First-principles data

Calculations on WZrC2 (space group No. 25) (-3% [001] uniaxial strain, lateral dimensions fixed) with SCAN yield an electronic density of states near the Fermi level (within about 0.2 eV) of 0.654 states/eV per atom and a mean Fermi velocity ⟨vF⟩ of 3.232 10⁵ m/s. With PBE, we obtain for Ga5N2P2As (space group No. 160) (+2% strain applied along the [0001] axis) an electronic density of states near the Fermi level (within about 0.2 eV) of 0.057 states/eV per atom, a strain energy Es of 3.631 meV atom⁻¹ and a uniaxial stress (+ tensile, − compressive) of 3.393 GPa. Calculations on Au5Sr (space group No. 191) (+1.5% strain applied along the [0001] axis) with PW91 yield an electronic density of states near the Fermi level (within about 0.2 eV) of 0.322 states/eV per atom. With r2SCAN, we obtain for Fe4Co5Ni (space group P4/mmm) (+1.5% uniaxial strain along [100]) an electronic density of states near the Fermi level (within about 0.2 eV) of 0.512 states/eV per atom, a DOS spin polarization near EF of -46.40 %, a maximum spin magnetic moment on a single atom of 3.000 μ_B, a strain energy Es of 1.419 meV atom⁻¹ and a uniaxial stress (+ tensile, − compressive) of 2.640 GPa. With PBEsol, we obtain for TiNbBa2O6 (space group No. 123) ((110) plane strained biaxially by +2%, remaining dimensions unchanged) an electronic density of states near the Fermi level (within about 0.2 eV) of 0.214 states/eV per atom, a strain energy Es of 12.69 meV atom⁻¹ and an average in-plane stress (tensile positive) of 7.667 GPa. Calculations on Al2Ta3C3Si2 (space group No. 160) ((10-10) plane strained biaxially by +1.5%, remaining dimensions unchanged) with PBEsol yield an electronic density of states near the Fermi level (within about 0.2 eV) of 0.237 states/eV per atom, a strain energy Es of 7.827 meV atom⁻¹ and an average in-plane stress (tensile positive) of 6.561 GPa. Calculations on a 2D sheet of SnPbSe3 (uniaxial strain εyy = -1.2%, y in-plane and ⊥ shortest lattice vector) with LDA (VWN) yield an electronic density of states near the Fermi level (within about 0.2 eV) of 0.368 states/eV per atom. Calculations on Ga2IrLi (space group No. 225) with vdW-DF-C09 yield an electronic density of states near the Fermi level (within about 0.2 eV) of 0.395 states/eV per atom and a mean Fermi velocity ⟨vF⟩ of 8.115 10⁵ m/s. Calculations on MnCoSn2 (space group Fm-3m) with PBEsol (remark: not the ground state) yield an electronic density of states near the Fermi level (within about 0.2 eV) of 1.482 states/eV per atom, a mean Fermi velocity ⟨vF⟩ of 2.156 10⁵ m/s, a DOS spin polarization near EF of -55.56 % and a maximum spin magnetic moment on a single atom of 2.532 μ_B. Calculations on SnAs2Te4 (space group No. 119) with r2SCAN yield an electronic density of states near the Fermi level (within about 0.2 eV) of 0.562 states/eV per atom. With LDA, we obtain for MoTiBa2O6 (space group No. 225) (cell parameters taken from Pb2TiMoO6) an electronic density of states near the Fermi level (within about 0.2 eV) of 0.327 states/eV per atom. Calculations on Cu3Mn2 (space group No. 12) (+3% biaxial strain parallel to (001)) with LDA yield an electronic density of states near the Fermi level (within about 0.2 eV) of 0.764 states/eV per atom, a DOS spin polarization near EF of -19.57 % and a maximum spin magnetic moment on a single atom of 3.066 μ_B. With PBE, we obtain for ReVHf (space group No. 74) an electronic density of states near the Fermi level (within about 0.2 eV) of 0.499 states/eV per atom. Calculations on NbZrHfN3 (space group No. 44) (+1% strain applied along the [100] axis) with PBEsol yield an electronic density of states near the Fermi level (within about 0.2 eV) of 0.316 states/eV per atom, a strain energy Es of 1.225 meV atom⁻¹ and a uniaxial stress (+ tensile, − compressive) of 3.735 GPa. With LDA, we obtain for SnPbMg (space group No. 69) (cell parameters taken from AgPbSn) an electronic density of states near the Fermi level (within about 0.2 eV) of 0.437 states/eV per atom. Calculations on FeNiB2 (space group I-4m2) with SCAN yield an electronic density of states near the Fermi level (within about 0.2 eV) of 0.447 states/eV per atom, a DOS spin polarization near EF of 12.54 % and a maximum spin magnetic moment on a single atom of 1.628 μ_B.